With PET-MAD-S 1.6 (machine-learned potential), we obtain for ordered CdS0.2Se0.6Te0.2(11-20) surface in R3m, No. 160 (8.6 Å film) a surface energy γ of 0.32 J/m2.
Calculations on the (10-10) surface of K5LiSb2 in R-3m (8.6 Å film) with GGA-PBEsol yield a surface energy γ of 0.35 J/m2.
Calculations on the (101) surface of ThCr2Si2-type BaRu2As2 in I4/mmm (7.8 Å film) with rev-vdW-DF2 yield a surface energy γ of 1.38 J/m2.
With SOGGA, we obtain for AuInSb(11-20) surface in P3m1, No. 156 (12.2 Å film) (remark: doubtful: it includes the strain energy of another functional's geometry) a surface energy γ of 0.71 J/m2.
Calculations on α-quartz GeO2(10-11) surface (10.3 Å film) with r2SCAN+D3(BJ) yield a surface energy γ of 1.57 J/m2.
With HISS, we obtain for TaWN2(1 1 0) surface in Cmc21, No. 36 (12.2 Å film) (remark: doubtful: it includes the strain energy of another functional's geometry) a surface energy γ of 2.35 J/m2.
With WC, we obtain for CuSnSb(1 1 0) surface in F-43m, No. 216 (11.4 Å film) (remark: doubtful: it includes the strain energy of another functional's geometry) a surface energy γ of 0.55 J/m2.
With LDA, we obtain for Ir3Se2Te4(1 1 0) surface in C2/m, No. 12 (3.9 Å film) (remark: doubtful: it includes the strain energy of another functional's geometry) a surface energy γ of 1.15 J/m2.
With GAM, we obtain for the (100) surface of KAuCl2 in C2/m (4.1 Å film) a surface energy γ of 0.09 J/m2.
Calculations on NbPtSi(0 0 1) surface in Pnma, No. 62 (11.0 Å film) with r²SCAN yield a surface energy γ of 2.31 J/m2.
Calculations on MgAg2Cu(1 0 0) surface in I-4m2, No. 119 (5.9 Å film) with LDA (remark: doubtful: it includes the strain energy of another functional's geometry) yield a surface energy γ of 1.28 J/m2.
With r²SCAN, we obtain for Sc2Pd2Ag(1 0 0) surface in P4/mbm, No. 127 (7.3 Å film) a surface energy γ of 1.52 J/m2.
Calculations on SrGa5(11-20) surface in P6/mmm, No. 191 (4.6 Å film) with HSE (remark: doubtful: it includes the strain energy of another functional's geometry) yield a surface energy γ of 0.59 J/m2.
With r²SCAN, we obtain for RuIrCuAl(1 1 0) surface in P4mm, No. 99 (6.1 Å film) a surface energy γ of 2.26 J/m2.
With LDA, we obtain for the (110) surface of TiMn2Al in Fm-3m (4.2 Å film) (remark: doubtful: it includes the strain energy of another functional's geometry) a surface energy γ of 2.54 J/m2.
With HSE, we obtain for the (110) surface of V2NiCu in P4/mmm (5.3 Å film) (remark: doubtful: it includes the strain energy of another functional's geometry) a surface energy γ of 2.49 J/m2.
Calculations on the (10-10) surface of BaNi2Si in R-3m (11.6 Å film) with LDA (remark: doubtful: it includes the strain energy of another functional's geometry) yield a surface energy γ of 1.75 J/m2.
With GGA-PBEsol, we obtain for Ca2Pd2Ag(1 0 0) surface in Immm, No. 71 (8.9 Å film) a surface energy γ of 1.03 J/m2.
Calculations on MgZn2O3(0 1 0) surface in Pmn21, No. 31 (9.6 Å film) with GGA-PBEsol yield a surface energy γ of 1.39 J/m2.
With r2SCAN+rVV10, we obtain for rhombohedral Ni3S2(0001) surface (7.0 Å film) (remark: doubtful: it includes the strain energy of another functional's geometry) a surface energy γ of 1.68 J/m2.
With PBEsol+SOC, we obtain for PrRuSi2(0 1 0) surface in P21/m, No. 11 (4.1 Å film) a surface energy γ of 1.56 J/m2.
With GGA-PBEsol, we obtain for TlCrVI6(11-20) surface in P312, No. 149 (14.2 Å film) a surface energy γ of 0.22 J/m2.
Calculations on BiAsSe(1 1 0) surface in Pnma, No. 62 (8.7 Å film) with r2SCAN+D3(BJ)-ATM+SOC (remark: doubtful: it includes the strain energy of another functional's geometry) yield a surface energy γ of 0.38 J/m2.
Calculations on the (001) surface of TiVSn in I4/mmm (21.4 Å film) with LDA (remark: doubtful: it includes the strain energy of another functional's geometry) yield a surface energy γ of 1.00 J/m2.